When the (130) face of zirconium tantalum nitride (ZrTa3N6) (No. 26) is calculated with DFT (r2SCAN), the work function is 4.21 eV. We ran DFT (r2SCAN) on the (211) face of ZrVTc2 intermetallic (No. 225) and found that its work function is 3.83 eV.